DFT results

HSE predicts that a (0 0 1)-oriented surface of GaIrSc (space group Pnma) (3.7 Å thick layer) has a work function of 3.8 eV.